| compound | system | theory | remark | initial-state O 1s binding-energy shift (relative to its element's mean in the defect-free film) [eV] | initial-state O 1s binding-energy shift (relative to the same atom without the defect) [eV] |
|---|---|---|---|---|---|
| low-density non-crystalline InGaZnO$_{4}$ (mass density 5.53 g/cm³) | O atom (bonded to 1 In, 2 Ga and 1 Zn; 3.46 Å from the defect) at an O vacancy holding two H (charge +2; as one H on metal and a hydroxyl; the missing O was bonded to 1 In and 2 Ga; nearest metals Ga at 1.7 Å, In at 2.2 Å, Ga at 2.5 Å, Zn at 3.0 Å and Ga at 3.5 Å) | r2SCAN meta-GGA | not checked against measurements; a learned potential made the glass; without the cell's charged background, about 0.2 eV higher per unit of positive charge; with the core hole its sign may differ | 0.52 | 0.13 |